{"compound": "Mn3V4LiK8H24", "space_group": "Pm-3m, cubic", "method": "r2SCAN+rVV10", "density ρ [g/cc]": 2.49, "decomposition energy (negative if stable) [meV per atom]": 46, "atomization energy per atom [eV/atom]": 2.63, "Fermi-level density of states [per eV per atom]": 0.11}
{"compound": "TiGa3O6", "space_group": "C2/m, monoclinic", "method": "r2SCAN+U", "density ρ [g/cc]": 5.46, "decomposition energy (negative if stable) [meV per atom]": 30}
{"compound": "K2PtCl6-type K2SiH6", "method": "r2SCAN", "heat of formation [eV/atom]": -0.3}
{"compound": "CrMoSi4", "space_group": "Cmmm, orthorhombic", "method": "r2SCAN", "shear modulus G [GPa]": 187, "elastic modulus [GPa]": 434}
{"compound": "(11-20) WBeN2 surface", "space_group": "R3m, rhombohedral", "method": "r2SCAN", "ionization potential (IP) [eV]": 4.2}
{"compound": "ReGaI6", "space_group": "P6_322, hexagonal", "method": "r2SCAN+rVV10", "heat of formation [eV/atom]": -0.2}
{"compound": "B3C10N3", "space_group": "Cm, monoclinic", "method": "r2SCAN", "heat of formation [eV/atom]": -0.5}
{"compound": "GaPtFe", "space_group": "P6_3/mmc, hexagonal", "method": "r2SCAN", "heat of formation [eV/atom]": -0.4}
{"compound": "Ga5Ge3", "space_group": "C2, monoclinic", "method": "r2SCAN", "heat of formation [eV/atom]": 0.1}
{"compound": "SnLi2F6", "space_group": "P4_2/mnm, tetragonal", "method": "r2SCAN+U+rVV10", "net magnetization [Bohr magnetons per atom]": 0.0}
{"compound": "KCdOF", "space_group": "P63mc", "method": "r2SCAN+rVV10", "bulk modulus B0 [GPa]": 60}
{"compound": "MoY2N3", "space_group": "C2/m, monoclinic", "method": "PET-MAD, harmonic, on a structure that the potential relaxed and DFT didn't", "MLIP-predicted lowest ω_opt(Γ) (< 0 if imaginary) [cm-1]": 123, "highest zone-centre mode wavenumber from an ML force field neglecting LO/TO splitting [cm-1]": 835, "lowest phonon frequency at cell-doubling wavevectors from a machine-learning potential (negative if imaginary) [cm-1]": 60, "wavenumber of the largest imaginary mode from a machine-learned force field (written as negative, 0 if absent) [cm-1]": 0, "maximum phonon frequency (machine-learning potential) [cm-1]": 837, "average phonon frequency from a machine-learning interatomic potential [cm-1]": 312}
{"compound": "W2MoN6", "space_group": "P-62m", "method": "AFQMC on the volume (with the RPA's size correction)", "AFQMC equilibrium volume [Å³/atom]": 9.43, "auxiliary-field quantum Monte Carlo correction to the volume [%]": -0.7, "bulk modulus from auxiliary-field quantum Monte Carlo [GPa]": 337}
{"compound": "Cu3Ni2", "space_group": "P4_132, cubic", "method": "r2SCAN", "shear modulus G [GPa]": 68, "elastic modulus [GPa]": 180}
{"compound": "CrMn3Te6", "space_group": "P-31c, trigonal", "method": "r2SCAN", "self-consistent r2SCAN anisotropy field [T]": 4.4, "self-consistent magnetic hardness factor κ at the r2SCAN level": 1.81, "theoretical limit of the maximum energy product (self-consistent r2SCAN) [kJ/m³]": 88, "magnetization μ_0M (r2SCAN) [T]": 0.67}
{"compound": "Nb3U", "space_group": "P2_1/m, monoclinic", "method": "r2SCAN", "volume per atom [Å³/atom]": 18}
{"compound": "OsBa2O3N", "space_group": "Cmcm, orthorhombic", "method": "r2SCAN", "bulk modulus B0 [GPa]": 129}
{"compound": "Zr2PtSb4", "space_group": "P21/m", "method": "r2SCAN+rVV10", "decomposition energy (negative if stable) [meV per atom]": 90, "Fermi-level density of states [per eV per atom]": 0.40}
{"compound": "ZrMgN2", "space_group": "R-3m, rhombohedral", "method": "r2SCAN+rVV10", "net magnetization [Bohr magnetons per atom]": 0.0}
{"compound": "CuCd4O5", "space_group": "C2/m", "method": "r2SCAN+U", "bulk modulus B0 [GPa]": 139}
{"compound": "Cr3Sb", "space_group": "Pm-3n, cubic", "system": "double counting: fixed, bands: pbesol, kelvin: 600", "method": "PBEsol+DMFT at 600 K with a fixed double counting", "magnetic-ion contribution to the states at the poorer edge of the DMFT gap (0 if there is no gap or a wide band sets it) [%]": 0.00}
{"compound": "YFeCo3Ni", "space_group": "P-6m2", "method": "r2SCAN", "volume per atom [Å³/atom]": 14}
{"compound": "V2Si3C3H2S4", "space_group": "P3m1, trigonal", "method": "r2SCAN", "heat of formation [eV/atom]": -0.6}
{"compound": "MoTe", "space_group": "C2/m, monoclinic", "method": "r2SCAN+rVV10", "density ρ [g/cc]": 7.05, "atomization energy per atom [eV/atom]": 4.50, "Fermi-level density of states [per eV per atom]": 0.355}